Crystal; Symmetry; System; Method; Remark; Enthalpy of formation [eV atom⁻¹]; measured
CuZn3O4 (copper zinc oxide); P3m1; -; DFT-PBEsol; -; -1.2; -
AlCoO3 (aluminum cobalt oxide); Pm-3m; -; DFT-PBEsol; -; -0.9; -
SbB5P6; Amm2; -; PBE+D3(BJ); -; 0.4; -
LuScF6 (lutetium scandium fluoride); P-3m1; -; SevenNet-l3i5+D3(BJ) (machine-learned potential); -; -4.1; -
Sn3Si5; R3m; -; DFT-r2SCAN; doubtful: it includes the strain energy of another functional's geometry; 0.1; -
alpha-CdSO4; Pmn21; -; DFT-PBEsol; -; -1.4; formation enthalpy = -933.4 kJ/mol (single crystal, 298 K)
Ni3Fe3Sn2 intermetallic; P-6m2; -; DFT-PBE; doubtful: it includes the strain energy of another functional's geometry; 0.0; -
InGaPAs; Pc; P1 order with 50% unlike pairs; DFT-PBE; -; -0.3; -
Nb2TiN3 (niobium titanium nitride); I4/mmm; -; SevenNet-0 (machine-learned potential); -; -1.2; -
PbSnCdS3 (lead tin cadmium sulfide); I4mm; -; PET-OMAD-S (machine-learned potential); -; -0.5; -
RuCoNiGe6 (ruthenium cobalt nickel germanide); C2/c; -; DFT-PBEsol; -; -0.2; -
Pb2TiTaO6; P4/mmm; -; SCAN; doubtful: it includes the strain energy of another functional's geometry; -2.5; -
HgGa2S4 (mercury gallium sulfide); P1; -; SevenNet-l3i5 (machine-learned potential); -; -0.5; -
defect chalcopyrite CdIn2Se4; I-4; -; DFT-PBEsol; -; -0.5; -
TiVO4 (titanium vanadium oxide); P21/c; -; DFT-PBE; -; -2.7; -
Ge4C; I-4m2; -; DFT-PBEsol; -; 0.4; -